DFT results

| Compound | Symmetry | System | Theory | Remark | Result |
|---|---|---|---|---|---|
| hydrogen interstitial (H_i) in amorphous Ga-Zn oxide with Ga:Zn = 1:5 | - | structure 4, 150 atoms per cell, EF = EC, μ = ½E(H2) | HSE06 (relaxed in HSE06) | a learned potential made the glass; not checked against measurements; includes a lasting rearrangement of the glass | E_form at the most stable site (OH beside 2 trapped e⁻, q = -1) 0.12 eV |
| clean Mo(110) | - | reaction [C5H7O2]* + Mo(NMe2)4 → NMe2* + [C5H7O2]Mo(NMe2)3* (Mo(NMe2)4 = tetrakis(dimethylamido)molybdenum) at a full inhibitor layer of acetylacetone (enol) (bound by Hacac → C5H7O2* + ½ H2; 3.3 per nm²), A = 1.54 nm², P = 10 Pa | transition-state theory on r2SCAN+rVV10 | not checked against measurements; from a constrained structure, not a true saddle; with estimated vibrations | log10 of the pre-exponential factor for the reaction from the adsorbed state in s⁻¹ at 250 °C 9.4; base-10 logarithm of the unimolecular rate constant from the adsorbed state in s⁻¹ at 250 °C -32.9 |
| SiHCl3_ad → SiHCl2_ad + Cl_ad on RhSi(011) (MnP-type, Si-terminated, axes b < a < c) | - | - | harmonic transition-state theory on r2SCAN+rVV10//rev-vdW-DF2 | the same calculation in rev-vdW-DF2 missed its lab check on barriers; the path may rise further; only an estimate, as no saddle converged | decadic logarithm of the forward rate coefficient in s⁻¹ at 200 °C 10.3; decadic logarithm of the forward rate coefficient in s⁻¹ at 300 °C 10.7; decadic logarithm of the forward rate coefficient in s⁻¹ at 400 °C 10.9; log10 of the reverse reaction rate per site in s⁻¹ at unit coverages and 300 °C -2.8; log10 of the reactive uptake coefficient per gas-surface collision at T = 300 °C -0.8 |
| monoclinic (P21/c) Hf0.5Zr0.5O2 with Gd on 6.25% and Si on 3.12% of cation sites and compensating vacancies on 1.56% of O sites | - | cell and ions relaxed to zero stress, single Zr15Hf14Gd2SiO63 SQS cell | r2SCAN+rVV10 | - | average Bader charge of Gd 2.20 e; average Bader charge of Hf 2.72 e; average Bader charge of Zr 2.68 e; average Bader charge of Si 3.31 e; average Bader charge of O -1.36 e |
| CoSi | P213 | free-standing 0.65 nm diameter [100] nanowire, 14 atoms per repeat, as Co7Si7 | r2SCAN | partly reconstructed from the ideal cut; magnetic here, unlike the bulk, perhaps spuriously | density of states at the Fermi level 0.269 states/(eV atom) |
| the gas-phase ligand exchange Al(CH3CH(CH3)O)(CH3)2 + BH3 → AlH(CH3CH(CH3)O)(CH3) + BH2CH3 | - | - | CCSD(T)//ωB97X-D3(BJ) | not checked against measurements | heat of reaction ΔH at 298 K -8.3 kJ mol⁻¹ |
| the aqueous cleavage of the Ge-Si bond of GeH-Si at a corner of a ten-atom cage cut from silicon and capped with H, as on a (111) face, with Si elsewhere (a cluster model of SiGe) by F⁻ | - | 3 further explicit waters, etchant at 1 mol/L, direct path with no adduct | r2SCAN-D4/SMD//B3LYP-D4 | this method missed its lab check; ωB97M-V's barriers for Ge and SiGe are far above those from measured etch rates | Δ‡G at 25 °C (greatest increase from the reactants or any preceding local minimum) 171.1 kJ mol⁻¹; log10 of the reaction rate per bond in 1/s from the Eyring equation at 25 °C with 1 M etchant -17.2 |
| the gas-phase dissociation InBr3(C2H4) → InBr3 + C2H4 | - | - | PBE0-D3(BJ)//ωB97X-D3(BJ) | not checked against measurements | BDE(0 K) 0.53 eV |
| gaseous SiH2FCl | - | name: chlorofluorosilane | B2GP-PLYP-D3(BJ)//ωB97X-D3(BJ) | not checked against measurements; the ion is at best metastable | vertical detachment energy of the anion 2.23 eV |
| uncovered, distorted (100) face of TaN in its cubic phase | - | F atom (bonded to Ta of the surface; one of 2 alike) of reacted F2 (split into 2 × F (on Ta)), areal coverage of 0.65 per square nanometer | r2SCAN+rVV10 | the thin slab distorts; the surface is metastable, as it has a lower form; other products may be lower | bond length between adsorbate F and surface Ta 1.90 Å; height relative to the topmost heavy atom of the surface before adsorption 1.4 Å |
| unsupported 8-cation-layer HfO2 (110) slab cleaved from the monoclinic P21/c phase | - | double-sided HF adsorption, 1 per side per 38 Å² cell | r2SCAN+rVV10 | not checked against measurements | surface energy γ (mean of both faces, relative to the crystal and free HF at 0 K) 0.77 J m⁻²; E_rel w.r.t. monoclinic P21/c bulk and HF(g) at 0 K 228.8 meV per cation; E_ads per HF on the clean slab (negative if exothermic) -2.662 eV |
| Cu | Fm-3m | Rh substituting for Cu at the unstable stacking fault for 1/2[1-10] slip on (110) | RPBE on r2SCAN geometries | not checked against measurements | ΔE_seg (site adjacent to the fault plane, nearest position, negative = segregation favored) 0.192 eV; segregation energy at the lowest-energy site near the fault (negative = bound) 0.006 eV |
| gas-phase reaction Ag(Me-amd) + H2O → Ag(OH) + HMe-amd | - | Me-amd: N,N'-dimethylacetamidinato | r2SCAN-D4//PBE0-D3(BJ) | not checked against measurements | heat of reaction at 298 K (ΔH, negative if exothermic) 47.1 kJ mol⁻¹ |
| ZrO2:Fe (12.5 cat%) in the monoclinic P21/c phase with compensating V_O on 3.12% of sites | - | cell and ions relaxed to zero stress, single Zr28Fe4O62 SQS cell | r2SCAN+rVV10 | not checked against measurements | shortest axis of the pseudocubic unit cell 5.094 Å; intermediate axis length of the pseudocubic unit cell 5.206 Å; pseudocubic long-axis length 5.257 Å |
| amorphous Si3N4 with 4.3 NH2 and 4.3 NH per nm² | - | reaction N-H* + TaCl5 → N-TaCl4* + HCl, 1.16 nm² cell | r2SCAN+rVV10 | this method missed its lab check on barriers; includes a surface proton's move; its edge-sharing tetrahedra may be unusually reactive; one patch of a glass that a learned potential made; the slab has a lower form | barrier height measured from the adsorbed state 0.95 eV |
| Si4O5N2 in the amorphous state | - | one N2 molecule, energetically preferred site in one glass model, centered 2.83 Å from the nearest atom of the unperturbed network, closest approach N–O at 2.75 Å | rev-vdW-DF2 on r2SCAN+rVV10 geometries | not checked against measurements; a learned potential made the glass | insertion energy (from the gas phase, negative when bound) -0.02 eV |